Relaxed structures from a DFT study of Zn at the Σ7 (321)[-111] symmetric tilt grain boundary in fcc Ir

They can include metastable forms and reference structures, such as a clean host or a free molecule. Learned potentials proposed many of the starting structures, and made any amorphous part.

A periodic cell (Ir143Zn), relaxed in r2SCAN with the first 24 atoms held:
144
Lattice="8.8796 -4.1531 0 2.2199 8.3061 0 0 0 25.2326" pbc="T T T"
Ir 6.044 -2.515 0.535
Ir 3.824 1.638 0.535
Ir 1.605 5.791 0.535
Ir 3.997 -0.877 0.887
Ir 1.778 3.276 0.887
Ir 8.437 3.276 0.887
Ir 1.645 0.376 1.403
Ir 8.305 0.376 1.403
Ir 6.084 4.529 1.403
Ir 8.294 -2.226 1.959
Ir 6.074 1.927 1.959
Ir 3.854 6.08 1.959
Ir 4.964 -2.226 23.273
Ir 2.744 1.927 23.273
Ir 9.404 1.927 23.273
Ir 4.974 0.376 23.83
Ir 2.755 4.529 23.83
Ir 9.414 4.529 23.83
Ir 7.328 -0.877 24.346
Ir 5.107 3.276 24.346
Ir 2.888 7.429 24.346
Ir 0.495 1.638 24.697
Ir 7.154 1.638 24.697
Ir 4.934 5.791 24.697
Ir 6.106 -0.742 2.473
Ir 3.888 3.411 2.473
Ir 10.547 3.415 2.469
Ir 3.877 0.732 2.977
Ir 1.658 4.893 2.98
Ir 8.319 4.887 2.979
Ir 1.654 2.219 3.475
Ir 8.314 2.219 3.468
Ir 6.094 6.371 3.471
Ir 1.667 -0.44 4
Ir 8.333 -0.437 3.988
Ir 6.108 3.708 3.997
Ir 8.321 -3.115 4.508
Ir 6.103 1.035 4.51
Ir 3.89 5.189 4.507
Ir 6.11 -1.64 5.046
Ir 3.89 2.514 5.047
Ir 10.55 2.508 5.039
Ir 8.332 3.995 5.549
Ir 3.891 -0.163 5.553
Ir 1.668 3.989 5.552
Ir 1.646 1.33 6.048
Ir 8.318 1.327 6.039
Ir 6.085 5.474 6.036
Ir 8.331 -1.332 6.579
Ir 6.119 2.825 6.584
Ir 3.893 6.98 6.582
Ir 6.113 0.151 7.072
Ir 3.881 4.315 7.068
Ir 10.545 4.309 7.056
Ir 6.093 -2.524 7.578
Ir 3.881 1.635 7.577
Ir 1.658 5.791 7.573
Ir 3.893 -1.037 8.112
Ir 1.668 3.118 8.105
Ir 8.336 3.133 8.114
Ir 1.666 0.44 8.618
Ir 8.321 0.454 8.618
Ir 6.104 4.599 8.622
Ir 3.896 6.09 9.141
Zn 8.33 -2.212 9.163
Ir 6.116 1.939 9.151
Ir 6.115 -0.72 9.647
Ir 3.89 3.421 9.637
Ir 10.556 3.414 9.64
Ir 3.877 0.748 10.145
Ir 1.655 4.881 10.145
Ir 8.321 4.894 10.156
Ir 1.698 2.237 10.667
Ir 8.36 2.23 10.66
Ir 6.138 6.383 10.655
Ir 1.676 -0.367 11.202
Ir 8.354 -0.368 11.23
Ir 6.126 3.78 11.214
Ir 8.214 -3.282 11.745
Ir 5.982 0.868 11.746
Ir 3.768 5.026 11.73
Ir 6.178 -1.641 12.074
Ir 3.953 2.518 12.08
Ir 10.605 2.508 12.08
Ir 9.505 -1.64 13.148
Ir 7.282 2.514 13.147
Ir 5.057 6.67 13.142
Ir 2.667 0.877 13.501
Ir 9.322 0.874 13.502
Ir 7.109 5.034 13.503
Ir 5.02 -0.383 14.014
Ir 2.801 3.774 14.019
Ir 9.461 3.775 14.018
Ir 7.25 -1.929 14.571
Ir 5.028 2.225 14.565
Ir 2.811 6.378 14.572
Ir 0.555 0.74 15.087
Ir 7.214 0.74 15.087
Ir 4.996 4.895 15.084
Ir 2.787 -0.737 15.588
Ir 9.447 -0.736 15.591
Ir 7.226 3.418 15.588
Ir 5.007 -2.22 16.088
Ir 2.787 1.933 16.087
Ir 9.447 1.934 16.083
Ir 4.995 0.443 16.609
Ir 2.776 4.596 16.612
Ir 9.434 4.596 16.613
Ir 7.219 -1.039 17.119
Ir 5.001 3.113 17.117
Ir 2.78 7.266 17.119
Ir 0.552 1.637 17.658
Ir 7.212 1.637 17.657
Ir 4.993 5.789 17.657
Ir 2.773 0.157 18.164
Ir 9.434 0.159 18.164
Ir 7.213 4.311 18.165
Ir 5.006 -1.329 18.649
Ir 2.787 2.824 18.649
Ir 9.446 2.824 18.648
Ir 7.208 -2.826 19.196
Ir 4.989 1.327 19.195
Ir 2.768 5.48 19.196
Ir 0.56 -0.161 19.681
Ir 7.221 -0.16 19.681
Ir 5 3.993 19.681
Ir 9.442 -1.639 20.188
Ir 7.222 2.515 20.188
Ir 5.002 6.667 20.188
Ir 2.774 1.037 20.725
Ir 9.434 1.037 20.725
Ir 7.214 5.19 20.726
Ir 4.998 -0.444 21.233
Ir 2.779 3.708 21.233
Ir 9.439 3.708 21.234
Ir 7.207 -1.936 21.759
Ir 4.987 2.217 21.759
Ir 2.767 6.37 21.76
Ir 0.548 0.732 22.256
Ir 7.208 0.733 22.256
Ir 4.987 4.886 22.256
Ir 2.779 -0.742 22.759
Ir 9.438 -0.742 22.758
Ir 7.219 3.412 22.76

A periodic cell (Ir143Zn), relaxed in r2SCAN with the first 24 atoms held:
144
Lattice="8.8796 -4.1531 0 2.2199 8.3061 0 0 0 25.2326" pbc="T T T"
Ir 6.044 -2.515 0.535
Ir 3.824 1.638 0.535
Ir 1.605 5.791 0.535
Ir 3.997 -0.877 0.887
Ir 1.778 3.276 0.887
Ir 8.437 3.276 0.887
Ir 1.645 0.376 1.403
Ir 8.305 0.376 1.403
Ir 6.084 4.529 1.403
Ir 8.294 -2.226 1.959
Ir 6.074 1.927 1.959
Ir 3.854 6.08 1.959
Ir 4.964 -2.226 23.273
Ir 2.744 1.927 23.273
Ir 9.404 1.927 23.273
Ir 4.974 0.376 23.83
Ir 2.755 4.529 23.83
Ir 9.414 4.529 23.83
Ir 7.328 -0.877 24.346
Ir 5.107 3.276 24.346
Ir 2.888 7.429 24.346
Ir 0.495 1.638 24.697
Ir 7.154 1.638 24.697
Ir 4.934 5.791 24.697
Ir 6.107 -0.736 2.471
Ir 3.888 3.415 2.473
Ir 10.548 3.416 2.469
Ir 3.876 0.736 2.976
Ir 1.657 4.888 2.976
Ir 8.317 4.89 2.975
Ir 1.656 2.222 3.471
Ir 8.316 2.224 3.471
Ir 6.096 6.376 3.475
Ir 1.664 -0.441 4.002
Ir 8.327 -0.435 3.997
Ir 6.106 3.718 4
Ir 8.321 -3.106 4.505
Ir 6.1 1.045 4.506
Ir 3.883 5.198 4.506
Ir 6.109 -1.628 5.043
Ir 3.891 2.525 5.042
Ir 10.547 2.524 5.038
Ir 8.327 4.003 5.549
Ir 3.889 -0.142 5.558
Ir 1.669 4.001 5.554
Ir 1.656 1.339 6.033
Ir 8.316 1.34 6.03
Ir 6.096 5.493 6.04
Ir 8.333 -1.319 6.577
Ir 6.113 2.837 6.585
Ir 3.894 6.993 6.575
Ir 6.108 0.174 7.069
Ir 3.88 4.327 7.071
Ir 10.541 4.325 7.062
Ir 6.1 -2.506 7.573
Ir 3.877 1.646 7.573
Ir 1.661 5.805 7.567
Ir 3.889 -1.03 8.114
Ir 1.674 3.137 8.117
Ir 8.327 3.126 8.111
Ir 1.664 0.462 8.621
Ir 8.31 0.455 8.611
Ir 6.093 4.606 8.632
Ir 8.339 -2.204 9.14
Ir 6.11 1.952 9.149
Ir 3.901 6.106 9.14
Ir 6.12 -0.716 9.638
Ir 10.562 3.427 9.639
Ir 3.884 3.433 9.655
Ir 3.883 0.759 10.147
Ir 1.636 4.921 10.109
Ir 8.325 4.912 10.137
Ir 8.35 2.248 10.668
Ir 1.71 2.258 10.675
Ir 6.135 6.385 10.651
Ir 1.692 -0.351 11.209
Ir 8.353 -0.37 11.213
Ir 6.13 3.78 11.217
Ir 8.212 -3.261 11.719
Ir 5.995 0.878 11.733
Zn 3.695 5.027 11.766
Ir 6.17 -1.634 12.078
Ir 3.957 2.521 12.099
Ir 10.62 2.532 12.066
Ir 5.079 6.641 13.107
Ir 9.494 -1.639 13.151
Ir 7.29 2.506 13.152
Ir 2.656 0.851 13.498
Ir 9.362 0.883 13.519
Ir 7.122 5.025 13.514
Ir 5.023 -0.385 14.021
Ir 9.466 3.752 14.027
Ir 2.786 3.672 14.099
Ir 2.807 6.335 14.547
Ir 7.246 -1.944 14.567
Ir 5.033 2.214 14.568
Ir 0.56 0.719 15.081
Ir 7.215 0.722 15.08
Ir 4.991 4.882 15.066
Ir 2.781 -0.754 15.582
Ir 9.44 -0.759 15.601
Ir 7.225 3.406 15.593
Ir 5.002 -2.231 16.09
Ir 2.785 1.908 16.117
Ir 9.445 1.916 16.088
Ir 4.996 0.429 16.612
Ir 2.778 4.584 16.619
Ir 9.436 4.581 16.61
Ir 7.215 -1.055 17.12
Ir 5.002 3.107 17.123
Ir 2.781 7.249 17.117
Ir 0.552 1.623 17.662
Ir 7.211 1.625 17.655
Ir 4.989 5.779 17.657
Ir 2.774 0.146 18.16
Ir 9.433 0.148 18.168
Ir 7.212 4.302 18.166
Ir 9.445 2.813 18.648
Ir 5.003 -1.339 18.651
Ir 2.786 2.816 18.66
Ir 7.209 -2.836 19.195
Ir 4.99 1.319 19.196
Ir 2.769 5.474 19.202
Ir 0.561 -0.171 19.68
Ir 7.22 -0.168 19.681
Ir 5.001 3.985 19.684
Ir 9.44 -1.646 20.19
Ir 7.222 2.508 20.187
Ir 5.002 6.657 20.192
Ir 2.774 1.029 20.723
Ir 9.433 1.032 20.726
Ir 7.214 5.185 20.727
Ir 4.999 -0.449 21.234
Ir 2.779 3.703 21.235
Ir 9.439 3.704 21.234
Ir 7.207 -1.941 21.76
Ir 4.987 2.212 21.761
Ir 2.766 6.367 21.763
Ir 0.547 0.729 22.255
Ir 7.206 0.73 22.256
Ir 4.986 4.881 22.258
Ir 2.779 -0.745 22.758
Ir 9.438 -0.744 22.759
Ir 7.219 3.409 22.759

A periodic cell (Ir143Zn), relaxed in r2SCAN with the first 24 atoms held:
144
Lattice="8.8796 -4.1531 0 2.2199 8.3061 0 0 0 25.2326" pbc="T T T"
Ir 6.044 -2.515 0.535
Ir 3.824 1.638 0.535
Ir 1.605 5.791 0.535
Ir 3.997 -0.877 0.887
Ir 1.778 3.276 0.887
Ir 8.437 3.276 0.887
Ir 1.645 0.376 1.403
Ir 8.305 0.376 1.403
Ir 6.084 4.529 1.403
Ir 8.294 -2.226 1.959
Ir 6.074 1.927 1.959
Ir 3.854 6.08 1.959
Ir 4.964 -2.226 23.273
Ir 2.744 1.927 23.273
Ir 9.404 1.927 23.273
Ir 4.974 0.376 23.83
Ir 2.755 4.529 23.83
Ir 9.414 4.529 23.83
Ir 7.328 -0.877 24.346
Ir 5.107 3.276 24.346
Ir 2.888 7.429 24.346
Ir 0.495 1.638 24.697
Ir 7.154 1.638 24.697
Ir 4.934 5.791 24.697
Ir 6.108 -0.742 2.473
Ir 3.887 3.413 2.473
Ir 10.547 3.411 2.472
Ir 3.877 0.733 2.977
Ir 1.657 4.885 2.977
Ir 8.316 4.884 2.976
Ir 1.654 2.219 3.473
Ir 8.314 2.214 3.477
Ir 6.094 6.37 3.472
Ir 1.666 -0.444 3.997
Ir 8.326 -0.443 3.995
Ir 6.105 3.711 3.996
Ir 8.321 -3.114 4.5
Ir 6.098 1.036 4.504
Ir 3.88 5.19 4.506
Ir 6.108 -1.638 5.045
Ir 3.889 2.515 5.044
Ir 10.55 2.521 5.047
Ir 3.887 -0.16 5.547
Ir 8.325 3.991 5.546
Ir 1.667 3.993 5.552
Ir 1.654 1.329 6.035
Ir 8.317 1.328 6.026
Ir 6.094 5.477 6.033
Ir 8.331 -1.331 6.582
Ir 6.113 2.82 6.582
Ir 3.899 6.976 6.583
Ir 6.104 0.16 7.066
Ir 3.884 4.31 7.069
Ir 10.539 4.306 7.059
Ir 6.103 -2.517 7.567
Ir 3.876 1.635 7.572
Ir 1.663 5.789 7.572
Ir 3.873 -1.05 8.11
Ir 1.658 3.116 8.122
Ir 8.329 3.109 8.11
Ir 1.661 0.446 8.618
Ir 8.312 0.442 8.608
Ir 6.107 4.594 8.62
Ir 8.329 -2.224 9.128
Ir 6.118 1.926 9.146
Ir 3.897 6.087 9.148
Ir 6.093 -0.746 9.616
Ir 3.89 3.417 9.645
Ir 10.548 3.414 9.637
Ir 3.878 0.742 10.138
Ir 1.67 4.902 10.127
Ir 8.332 4.905 10.143
Ir 1.685 2.228 10.666
Ir 8.34 2.226 10.675
Ir 6.141 6.379 10.672
Ir 1.692 -0.377 11.21
Zn 8.389 -0.346 11.213
Ir 6.13 3.77 11.217
Ir 8.233 -3.256 11.718
Ir 5.998 0.89 11.709
Ir 3.761 5.021 11.743
Ir 6.212 -1.628 12.065
Ir 3.959 2.515 12.086
Ir 10.611 2.53 12.065
Ir 9.487 -1.599 13.14
Ir 5.059 6.668 13.149
Ir 7.292 2.509 13.154
Ir 2.669 0.882 13.5
Ir 7.124 5.045 13.505
Ir 9.398 0.97 13.62
Ir 5.028 -0.379 14.006
Ir 2.8 3.766 14.023
Ir 9.464 3.772 14.018
Ir 7.246 -1.918 14.573
Ir 5.034 2.224 14.573
Ir 2.807 6.38 14.565
Ir 0.554 0.746 15.089
Ir 7.222 0.742 15.089
Ir 5 4.898 15.092
Ir 2.787 -0.73 15.588
Ir 9.444 -0.74 15.6
Ir 7.22 3.426 15.592
Ir 5.006 -2.216 16.09
Ir 2.785 1.932 16.089
Ir 9.443 1.935 16.125
Ir 4.999 0.446 16.617
Ir 2.781 4.593 16.618
Ir 9.435 4.603 16.613
Ir 7.22 -1.038 17.122
Ir 5 3.113 17.12
Ir 2.783 7.274 17.115
Ir 0.553 1.635 17.665
Ir 7.212 1.639 17.663
Ir 4.992 5.792 17.66
Ir 2.775 0.159 18.166
Ir 9.434 0.16 18.177
Ir 7.212 4.316 18.167
Ir 5.006 -1.328 18.652
Ir 2.787 2.824 18.652
Ir 9.446 2.827 18.651
Ir 7.209 -2.827 19.198
Ir 4.989 1.327 19.197
Ir 2.771 5.483 19.197
Ir 0.56 -0.162 19.685
Ir 7.219 -0.16 19.686
Ir 5 3.995 19.682
Ir 9.442 -1.639 20.191
Ir 7.223 2.518 20.189
Ir 5.003 6.669 20.191
Ir 2.774 1.037 20.727
Ir 9.435 1.039 20.728
Ir 7.215 5.191 20.727
Ir 4.998 -0.443 21.235
Ir 2.779 3.708 21.235
Ir 9.439 3.711 21.24
Ir 7.207 -1.936 21.761
Ir 4.987 2.218 21.76
Ir 2.767 6.371 21.762
Ir 0.549 0.732 22.257
Ir 7.207 0.734 22.258
Ir 4.987 4.886 22.257
Ir 2.779 -0.741 22.761
Ir 9.439 -0.742 22.76
Ir 7.219 3.412 22.76

A periodic cell (Ir143Zn), relaxed in r2SCAN with the first 24 atoms held:
144
Lattice="8.8796 -4.1531 0 2.2199 8.3061 0 0 0 25.2326" pbc="T T T"
Ir 6.044 -2.515 0.535
Ir 3.824 1.638 0.535
Ir 1.605 5.791 0.535
Ir 3.997 -0.877 0.887
Ir 1.778 3.276 0.887
Ir 8.437 3.276 0.887
Ir 1.645 0.376 1.403
Ir 8.305 0.376 1.403
Ir 6.084 4.529 1.403
Ir 8.294 -2.226 1.959
Ir 6.074 1.927 1.959
Ir 3.854 6.08 1.959
Ir 4.964 -2.226 23.273
Ir 2.744 1.927 23.273
Ir 9.404 1.927 23.273
Ir 4.974 0.376 23.83
Ir 2.755 4.529 23.83
Ir 9.414 4.529 23.83
Ir 7.328 -0.877 24.346
Ir 5.107 3.276 24.346
Ir 2.888 7.429 24.346
Ir 0.495 1.638 24.697
Ir 7.154 1.638 24.697
Ir 4.934 5.791 24.697
Ir 6.107 -0.74 2.471
Ir 3.887 3.413 2.474
Ir 10.547 3.41 2.481
Ir 3.875 0.732 2.977
Ir 1.655 4.884 2.975
Ir 8.313 4.888 2.977
Ir 1.655 2.219 3.47
Ir 8.311 2.218 3.47
Ir 6.094 6.371 3.475
Ir 1.671 -0.434 4.004
Ir 8.328 -0.441 4.001
Ir 6.106 3.711 4
Ir 8.321 -3.111 4.504
Ir 6.099 1.039 4.504
Ir 3.881 5.192 4.508
Ir 6.109 -1.639 5.042
Ir 3.888 2.518 5.047
Ir 10.551 2.52 5.027
Ir 3.897 -0.157 5.556
Ir 1.666 3.996 5.553
Ir 8.328 3.989 5.553
Ir 1.653 1.327 6.039
Ir 8.314 1.328 6.038
Ir 6.094 5.478 6.039
Ir 8.335 -1.327 6.577
Ir 6.113 2.82 6.587
Ir 3.894 6.976 6.585
Ir 6.094 0.15 7.071
Ir 3.871 4.315 7.075
Ir 10.541 4.309 7.068
Ir 6.1 -2.518 7.575
Ir 3.875 1.638 7.577
Ir 1.657 5.795 7.566
Ir 3.886 -1.039 8.113
Ir 1.67 3.122 8.111
Ir 8.334 3.106 8.119
Ir 1.659 0.442 8.618
Ir 8.311 0.444 8.616
Ir 6.102 4.591 8.624
Ir 8.339 -2.206 9.145
Ir 3.892 6.084 9.129
Ir 6.113 1.932 9.151
Ir 6.116 -0.73 9.647
Ir 3.904 3.413 9.647
Ir 10.548 3.412 9.637
Ir 3.876 0.743 10.145
Ir 8.322 4.892 10.141
Zn 1.645 4.848 10.165
Ir 1.679 2.203 10.67
Ir 8.344 2.228 10.672
Ir 6.13 6.369 10.664
Ir 1.684 -0.401 11.204
Ir 8.34 -0.398 11.209
Ir 6.13 3.769 11.21
Ir 8.21 -3.278 11.725
Ir 5.984 0.874 11.732
Ir 3.754 5.063 11.73
Ir 6.173 -1.643 12.082
Ir 3.941 2.531 12.082
Ir 10.602 2.513 12.076
Ir 9.505 -1.645 13.149
Ir 5.07 6.664 13.149
Ir 7.281 2.515 13.152
Ir 2.667 0.869 13.497
Ir 9.321 0.869 13.485
Ir 7.111 5.034 13.506
Ir 5.024 -0.377 14.023
Ir 2.795 3.777 14.022
Ir 9.459 3.767 14.022
Ir 7.253 -1.93 14.571
Ir 5.03 2.226 14.568
Ir 2.82 6.376 14.572
Ir 0.555 0.737 15.082
Ir 7.216 0.74 15.087
Ir 4.996 4.892 15.089
Ir 2.788 -0.733 15.59
Ir 9.446 -0.73 15.587
Ir 7.229 3.42 15.59
Ir 5.009 -2.219 16.089
Ir 2.788 1.933 16.086
Ir 9.451 1.932 16.084
Ir 4.996 0.444 16.613
Ir 2.776 4.592 16.614
Ir 9.437 4.596 16.613
Ir 7.221 -1.039 17.12
Ir 5.002 3.114 17.118
Ir 2.781 7.267 17.12
Ir 0.553 1.637 17.657
Ir 7.214 1.636 17.658
Ir 4.993 5.79 17.66
Ir 2.775 0.158 18.164
Ir 9.434 0.157 18.166
Ir 7.214 4.31 18.165
Ir 5.006 -1.329 18.65
Ir 2.786 2.823 18.649
Ir 9.447 2.824 18.649
Ir 7.209 -2.826 19.197
Ir 4.989 1.328 19.197
Ir 2.769 5.48 19.197
Ir 0.562 -0.16 19.681
Ir 7.221 -0.161 19.681
Ir 5.001 3.992 19.681
Ir 9.443 -1.639 20.188
Ir 7.223 2.514 20.189
Ir 5.003 6.668 20.188
Ir 2.775 1.037 20.726
Ir 9.434 1.037 20.726
Ir 7.215 5.19 20.725
Ir 4.999 -0.445 21.234
Ir 2.78 3.709 21.233
Ir 9.439 3.708 21.233
Ir 7.207 -1.936 21.76
Ir 4.987 2.217 21.759
Ir 2.767 6.37 21.761
Ir 0.548 0.733 22.256
Ir 7.207 0.733 22.256
Ir 4.988 4.886 22.256
Ir 2.779 -0.742 22.76
Ir 9.439 -0.742 22.759
Ir 7.218 3.412 22.759

A periodic cell (Ir143Zn), relaxed in r2SCAN with the first 24 atoms held:
144
Lattice="8.8796 -4.1531 0 2.2199 8.3061 0 0 0 25.2326" pbc="T T T"
Ir 6.044 -2.515 0.535
Ir 3.824 1.638 0.535
Ir 1.605 5.791 0.535
Ir 3.997 -0.877 0.887
Ir 1.778 3.276 0.887
Ir 8.437 3.276 0.887
Ir 1.645 0.376 1.403
Ir 8.305 0.376 1.403
Ir 6.084 4.529 1.403
Ir 8.294 -2.226 1.959
Ir 6.074 1.927 1.959
Ir 3.854 6.08 1.959
Ir 4.964 -2.226 23.273
Ir 2.744 1.927 23.273
Ir 9.404 1.927 23.273
Ir 4.974 0.376 23.83
Ir 2.755 4.529 23.83
Ir 9.414 4.529 23.83
Ir 7.328 -0.877 24.346
Ir 5.107 3.276 24.346
Ir 2.888 7.429 24.346
Ir 0.495 1.638 24.697
Ir 7.154 1.638 24.697
Ir 4.934 5.791 24.697
Ir 6.11 -0.741 2.473
Ir 3.891 3.414 2.473
Ir 10.549 3.413 2.47
Ir 3.878 0.736 2.977
Ir 1.659 4.882 2.981
Ir 8.32 4.885 2.976
Ir 1.657 2.217 3.47
Ir 8.318 2.217 3.473
Ir 6.098 6.371 3.471
Ir 1.672 -0.44 3.996
Ir 8.329 -0.444 3.998
Ir 6.111 3.71 3.998
Ir 8.329 -3.116 4.508
Ir 6.105 1.036 4.507
Ir 3.888 5.197 4.511
Ir 6.115 -1.638 5.042
Ir 3.896 2.516 5.046
Ir 10.556 2.518 5.039
Ir 3.892 -0.158 5.55
Ir 1.676 3.998 5.54
Ir 8.335 3.989 5.546
Ir 1.662 1.33 6.039
Ir 8.321 1.325 6.035
Ir 6.113 5.481 6.035
Ir 8.344 -1.329 6.583
Ir 6.12 2.823 6.584
Ir 3.9 6.97 6.573
Ir 6.111 0.157 7.067
Ir 3.886 4.309 7.067
Ir 10.552 4.316 7.067
Ir 6.097 -2.526 7.573
Ir 3.878 1.638 7.586
Ir 1.67 5.789 7.571
Ir 3.896 -1.036 8.111
Ir 1.684 3.111 8.104
Ir 8.342 3.116 8.11
Ir 1.679 0.444 8.617
Ir 8.344 0.432 8.625
Ir 6.113 4.601 8.617
Ir 8.332 -2.225 9.138
Ir 6.127 1.933 9.148
Ir 3.902 6.088 9.14
Ir 6.131 -0.736 9.637
Ir 3.925 3.425 9.636
Ir 10.575 3.434 9.646
Ir 3.907 0.742 10.131
Ir 1.667 4.913 10.12
Ir 8.328 4.894 10.147
Zn 1.661 2.237 10.733
Ir 8.36 2.225 10.661
Ir 6.139 6.387 10.654
Ir 1.677 -0.395 11.188
Ir 8.363 -0.373 11.218
Ir 6.138 3.779 11.212
Ir 6.003 0.874 11.726
Ir 3.757 5.001 11.73
Ir 8.189 -3.3 11.755
Ir 6.168 -1.641 12.08
Ir 3.959 2.502 12.083
Ir 10.607 2.505 12.092
Ir 5.048 6.667 13.141
Ir 9.459 -1.646 13.166
Ir 7.271 2.514 13.151
Ir 2.636 0.877 13.48
Ir 9.309 0.867 13.503
Ir 7.095 5.029 13.499
Ir 5.003 -0.371 14.012
Ir 2.785 3.766 14.016
Ir 9.449 3.773 14.029
Ir 7.22 -1.933 14.588
Ir 5.023 2.225 14.584
Ir 2.801 6.375 14.573
Ir 0.543 0.736 15.094
Ir 7.203 0.739 15.089
Ir 4.981 4.892 15.083
Ir 2.773 -0.732 15.584
Ir 9.438 -0.734 15.595
Ir 7.218 3.421 15.59
Ir 4.994 -2.217 16.087
Ir 2.777 1.934 16.086
Ir 9.437 1.933 16.091
Ir 4.984 0.445 16.612
Ir 2.766 4.595 16.614
Ir 9.424 4.594 16.623
Ir 7.209 -1.038 17.125
Ir 4.993 3.116 17.122
Ir 2.771 7.264 17.126
Ir 0.544 1.635 17.66
Ir 7.205 1.637 17.66
Ir 4.984 5.79 17.657
Ir 2.765 0.158 18.164
Ir 9.425 0.157 18.166
Ir 7.204 4.312 18.167
Ir 4.997 -1.328 18.651
Ir 2.779 2.824 18.651
Ir 9.438 2.823 18.654
Ir 7.201 -2.826 19.199
Ir 4.982 1.327 19.196
Ir 2.76 5.479 19.199
Ir 0.555 -0.161 19.683
Ir 7.215 -0.16 19.684
Ir 4.994 3.994 19.681
Ir 9.437 -1.639 20.19
Ir 7.217 2.515 20.19
Ir 4.997 6.668 20.188
Ir 2.77 1.037 20.726
Ir 9.429 1.036 20.729
Ir 7.21 5.19 20.728
Ir 4.995 -0.444 21.233
Ir 2.775 3.708 21.234
Ir 9.435 3.708 21.235
Ir 7.204 -1.936 21.76
Ir 4.984 2.217 21.759
Ir 2.764 6.37 21.76
Ir 0.545 0.732 22.257
Ir 7.204 0.732 22.258
Ir 4.984 4.886 22.257
Ir 2.777 -0.742 22.759
Ir 9.437 -0.742 22.761
Ir 7.217 3.412 22.76

A periodic cell (Ir143Zn), relaxed in r2SCAN with the first 24 atoms held:
144
Lattice="8.8796 -4.1531 0 2.2199 8.3061 0 0 0 25.2326" pbc="T T T"
Ir 6.044 -2.515 0.535
Ir 3.824 1.638 0.535
Ir 1.605 5.791 0.535
Ir 3.997 -0.877 0.887
Ir 1.778 3.276 0.887
Ir 8.437 3.276 0.887
Ir 1.645 0.376 1.403
Ir 8.305 0.376 1.403
Ir 6.084 4.529 1.403
Ir 8.294 -2.226 1.959
Ir 6.074 1.927 1.959
Ir 3.854 6.08 1.959
Ir 4.964 -2.226 23.273
Ir 2.744 1.927 23.273
Ir 9.404 1.927 23.273
Ir 4.974 0.376 23.83
Ir 2.755 4.529 23.83
Ir 9.414 4.529 23.83
Ir 7.328 -0.877 24.346
Ir 5.107 3.276 24.346
Ir 2.888 7.429 24.346
Ir 0.495 1.638 24.697
Ir 7.154 1.638 24.697
Ir 4.934 5.791 24.697
Ir 6.106 -0.744 2.475
Ir 3.887 3.411 2.475
Ir 10.546 3.411 2.476
Ir 3.874 0.73 2.978
Ir 1.656 4.885 2.977
Ir 8.318 4.884 2.978
Ir 1.653 2.214 3.476
Ir 8.312 2.214 3.475
Ir 6.093 6.369 3.476
Ir 1.666 -0.444 4.001
Ir 8.325 -0.445 3.996
Ir 6.106 3.709 4
Ir 8.319 -3.123 4.52
Ir 6.099 1.034 4.506
Ir 3.878 5.188 4.508
Ir 6.106 -1.641 5.047
Ir 3.884 2.511 5.046
Ir 10.546 2.51 5.045
Ir 1.664 3.989 5.548
Ir 3.882 -0.163 5.556
Ir 8.323 3.986 5.552
Ir 1.654 1.333 6.049
Ir 8.312 1.323 6.041
Ir 6.09 5.477 6.038
Ir 8.327 -1.332 6.577
Ir 6.11 2.82 6.58
Ir 3.888 6.973 6.587
Ir 6.096 0.152 7.065
Ir 3.876 4.309 7.07
Ir 10.536 4.305 7.07
Ir 6.092 -2.527 7.577
Ir 3.885 1.635 7.582
Ir 1.651 5.782 7.579
Ir 3.881 -1.048 8.115
Ir 1.665 3.112 8.118
Ir 8.32 3.102 8.127
Ir 1.659 0.433 8.625
Ir 8.319 0.442 8.622
Ir 6.099 4.589 8.619
Ir 8.323 -2.231 9.131
Ir 6.098 1.919 9.14
Ir 3.87 6.082 9.159
Ir 6.107 -0.744 9.64
Ir 3.881 3.423 9.648
Ir 10.533 3.418 9.639
Ir 3.879 0.742 10.147
Ir 1.656 4.895 10.144
Ir 8.332 4.873 10.15
Ir 1.673 2.211 10.672
Ir 8.322 2.192 10.689
Ir 6.122 6.365 10.667
Ir 1.715 -0.386 11.205
Ir 8.34 -0.411 11.207
Ir 6.127 3.768 11.217
Ir 8.243 -3.212 11.678
Ir 5.988 0.873 11.735
Ir 3.796 5.047 11.73
Ir 6.153 -1.644 12.081
Ir 3.94 2.517 12.082
Zn 1.809 6.72 12.115
Ir 9.517 -1.624 13.162
Ir 7.28 2.531 13.156
Ir 5.066 6.676 13.16
Ir 2.665 0.875 13.505
Ir 9.325 0.922 13.451
Ir 7.108 5.037 13.516
Ir 5.024 -0.369 14.025
Ir 2.801 3.786 14.021
Ir 9.467 3.778 14.018
Ir 7.256 -1.92 14.558
Ir 5.027 2.236 14.57
Ir 2.822 6.377 14.593
Ir 0.549 0.743 15.076
Ir 7.224 0.75 15.078
Ir 4.999 4.9 15.095
Ir 2.789 -0.724 15.597
Ir 9.447 -0.714 15.577
Ir 7.224 3.425 15.597
Ir 5.01 -2.213 16.088
Ir 2.79 1.945 16.087
Ir 9.458 1.943 16.067
Ir 5.005 0.453 16.61
Ir 2.776 4.598 16.62
Ir 9.436 4.603 16.606
Ir 7.222 -1.03 17.114
Ir 5.003 3.119 17.125
Ir 2.783 7.276 17.122
Ir 0.555 1.65 17.648
Ir 7.217 1.642 17.657
Ir 4.994 5.797 17.661
Ir 2.776 0.167 18.165
Ir 9.433 0.167 18.165
Ir 7.216 4.317 18.167
Ir 5.009 -1.322 18.648
Ir 2.786 2.83 18.649
Ir 9.447 2.829 18.645
Ir 7.21 -2.822 19.189
Ir 4.99 1.332 19.197
Ir 2.77 5.487 19.198
Ir 0.561 -0.154 19.677
Ir 7.223 -0.157 19.68
Ir 5.002 3.997 19.683
Ir 9.442 -1.635 20.186
Ir 7.224 2.518 20.187
Ir 5.005 6.673 20.189
Ir 2.776 1.04 20.726
Ir 9.436 1.041 20.725
Ir 7.217 5.194 20.724
Ir 5 -0.442 21.235
Ir 2.78 3.711 21.232
Ir 9.441 3.712 21.231
Ir 7.207 -1.934 21.758
Ir 4.988 2.219 21.76
Ir 2.768 6.374 21.759
Ir 0.549 0.736 22.256
Ir 7.209 0.734 22.255
Ir 4.988 4.888 22.255
Ir 2.779 -0.74 22.76
Ir 9.439 -0.741 22.758
Ir 7.22 3.413 22.758
